{"compound": "cubic Cu2O", "space_group": "Pn-3m", "system": "hydrogen in an interstitial position (H_i), charge +1, atom: Cu with 2 O at 1.88 to 1.93 Å and 5 Cu at 2.40 to 2.50 Å, part of the defect", "method": "HSE06 ΔSCF on r2SCAN geometries", "remark": "such values missed their lab check, which had only other elements", "ΔEB(Cu 2p) relative to the perfect crystal [eV]": 1.05}
{"compound": "diamond cubic Si", "system": "germanium–copper complex (Ge_Si–Cu_i), charge +1, atom: Cu with 9 Si at 2.41 to 2.76 Å and 1 Ge at 2.78 Å, part of the defect", "method": "HSE06 ΔSCF on r2SCAN geometries", "remark": "such values missed their lab check, which had only other elements; one k-point can split like atoms by about 0.3 eV", "Cu 2p XPS chemical shift vs. interstitial Cu (q = +1) [eV]": -0.03}